We ran r2SCAN on a missing As atom in zincblende GaAs [F-43m, No. 216] (charge +1, atom: Ga with 3 As at 2.40 Å, 2.9 Å from the defect) (remark: the vacancy's electrons may be shared out unevenly) and found that its ground-state Bader charge of Ga is 0.61 e and its Δq_Bader(Ga) relative to the pristine bulk is -0.06 e.